DFT results

AgMg3Ba4 (P4/mmm)
functional: r2SCAN
average volume per atom: 40 A^3/atom

Ni2TiTe3 (P2_1/m)
functional: BEEF-vdW
density of electronic states g(E) within roughly 0.4 eV on either side of the Fermi level: 0.864 states/eV per atom

SnGe5SSe5 (Pm), neutral selenium vacancy (site 5 of 5), 24-atom supercell, referenced to the pure elements
functional: MS-B86bl
remark: doubtful: it includes the strain energy of another functional's geometry
energy of formation: 2.1 eV

InNaK2As2 (C2/c), neutral indium antisite on the potassium site, 24-atom supercell, referenced to the pure elements
functional: PET-OMat-S (machine-learned potential)
energy of formation: 1.2 eV

keatite (SiO2)
functional: r2SCAN
formation energy: -3.0 eV/atom
experiment: SiO2 (alpha quartz, P3121): formation enthalpy -910.94 kJ/mol

GaBN2 (Amm2)
functional: rev-vdW-DF2
remark: doubtful
harmonic mean of the directional hole effective masses: 1.814 m₀

SnAu3Mg2Sr3(010) (Amm2), 13.5 Å thick layer
functional: PBEsol
density of electronic states g(E) within roughly 0.2 eV on either side of the Fermi level: 0.651 states/eV per atom

CsClF (I4/mmm)
functional: HSE06
average volume per atom: 30 A^3/atom

HfPdAgIn (F-43m), Cd substituting for In, 1 in 8
functional: MS0
density of electronic states g(E) within roughly 0.4 eV on either side of the Fermi level: 0.411 states/eV per atom

ordered Mg0.5Zn0.5La(110) (P4/mmm), 10.7 Å thick layer
functional: PBEsol
work function Φ: 3.0 eV

AgCuZn2 (I-4m2), (100) surface, 5.6 Å film
functional: LDA
density of electronic states g(E) within roughly 0.2 eV on either side of the Fermi level: 0.288 states/eV per atom

CuPtSb (F-43m)
functional: PBEsol
density of electronic states g(E) within roughly 0.2 eV on either side of the Fermi level: 0.460 states/eV per atom
average Fermi velocity: 8.784 10⁵ m/s
VRH shear modulus G: 5.40 GPa
Young's modulus (Voigt–Reuss–Hill average): 16.00 GPa
elastic modulus C11: 138.6 GPa
elastic modulus C12: 135.2 GPa

Pd4YSb2 (P4_2/mnm)
functional: PBEsol
remark: without LO-TO splitting
highest phonon wavenumber at q = 0 (without LO–TO splitting): 222 cm^-1

Cu3Pt (Pm-3m)
functional: HSE06
density of electronic states g(E) within roughly 0.4 eV on either side of the Fermi level: 0.286 states/eV per atom

Mn2Ge (P63/mmc), Ag substituting for Mn (11-fold site), 25% Ag
functional: PBEsol+DMFT
largest local d moment surviving at long times in the paramagnet: 3.626 μ_B
instantaneous d-shell moment (maximum over sites): 3.754 μ_B

AlNi3La2Ge4 (P-4m2)
functional: PBEsol
elastic modulus C33: 168.6 GPa
elastic modulus C44: 61.34 GPa
Poisson's ratio (Voigt–Reuss–Hill average): 0.299

AlFeF6 (R-3), neutral iron antisite on the aluminum site, 32-atom supercell, referenced to the pure elements
functional: vdW-DF-C09
remark: doubtful: it includes the strain energy of another functional's geometry
energy of formation: 5.9 eV

W2MoVTe8 (P3m1), neutral W vacancy (site 1 of 2), 36-atom cell
functional: r²SCAN+rVV10
remark: doubtful: the moment doesn't fit the electron count, so bands are partly filled on this k-mesh
M_tot per cell: 3.261 μ_B
highest spin moment of any atom: 1.231 μ_B

Ti4O5 (I4/m), substitutional lead on the titanium site, substitution level 1/16
functional: PBEsol
ΔE_sub: 6.6 eV

TiNb6Ga (Amm2)
functional: HISS
density of electronic states g(E) within roughly 0.4 eV on either side of the Fermi level: 0.803 states/eV per atom

Fr5PtPoO2 (P4/mmm), neutral Pt vacancy, 36-atom cell
functional: PBEsol
remark: doubtful: the average over energy may be far from the value at the Fermi level itself, and can even change the other way
density of electronic states g(E) within roughly 0.4 eV on either side of the Fermi level: 0.479 states/eV per atom

Ti3CoPd2 (P4/mmm), neutral Ti-on-Pd antisite, 24-atom cell
functional: AM05
remark: doubtful
M_tot per cell: 0.014 μ_B

Cu2Al3 (P-3m1), (11-20) surface, 4.1 Å film
functional: HSE06
density of electronic states g(E) within roughly 0.2 eV on either side of the Fermi level: 0.266 states/eV per atom

Ni8P (I4/mmm), substitutional cobalt on the nickel site (next to 11 Ni and 1 P), substitution level 1/24
functional: r²SCAN+rVV10
density of electronic states g(E) within roughly 0.4 eV on either side of the Fermi level: 0.966 states/eV per atom
spin polarisation near the Fermi level: -53.97 %
M_tot per cell: 13.57 μ_B
highest spin moment of any atom: 1.913 μ_B

Pt2Y3Si3 (Cmcm), substitutional arsenic on the silicon site (9-fold site), substitution level 1/18
functional: SOGGA11
remark: doubtful: it includes the strain energy of another functional's geometry
ΔE_sub: -0.9 eV

SbAs3Te6 (P21/m), P substituting for As (site 1 of 3), 1 in 12
functional: vdW-DF2
remark: doubtful: it includes the strain energy of another functional's geometry
ΔE_sub: 0.5 eV

Pt8Nb (I4/mmm)
functional: SevenNet-l3i5 (machine-learned potential)
bulk modulus B0: 236 GPa

MgBa2AsSb(100) (Cmc2_1), 7.1 Å thick layer
functional: HSE06
computed band gap: 0.9 eV

ordered Sn0.5Ge0.5Te (Fdd2), neutral germanium vacancy, 32-atom host supercell
functional: HSE06
computed widest band gap in the vicinity of the Fermi level: 0.557 eV
computed highest occupied to lowest unoccupied eigenvalue gap: 0.000 eV

In2Y6NO (Fm-3m), neutral indium vacancy, 40-atom host supercell
functional: SOGGA
density of electronic states g(E) within roughly 0.4 eV on either side of the Fermi level: 0.614 states/eV per atom

Ir (R-3m), (11-20) surface, 10.8 Å film
functional: PBEsol
surface energy per unit area: 3.3 J m⁻²

Zn3Cu2Au4, (001)-oriented film, ≈12-Å-thick layer with the outermost Au substituted by Pd, indices in the ordered crystal's lattice basis
functional: PBEsol
remark: doubtful
density of electronic states g(E) within roughly 0.2 eV on either side of the Fermi level: 0.313 states/eV per atom